First-principles data

At the DFT (PBEsol) level, trigonal PtSeTe [P3m1] shows a density of states within about 0.2 eV of the Fermi energy of 0.335 states/eV per atom and a ⟨v_F⟩ of 5.409 10⁵ m/s.

At the DFT (PBEsol) level, the (100) facet of tetragonal TiCd [P4/nmm] (10.0 Å slab) shows a density of states within about 0.2 eV of the Fermi energy of 0.988 states/eV per atom.

According to r2SCAN meta-GGA, the (110) facet of tetragonal RhNiAl2 [P4/mmm] (4.1 Å slab) has a density of states within about 0.2 eV of the Fermi energy of 0.528 states/eV per atom.

According to DFT (PBEsol), trigonal TiWC [P3m1] has a density of states within about 0.2 eV of the Fermi energy of 0.335 states/eV per atom and a ⟨v_F⟩ of 2.220 10⁵ m/s.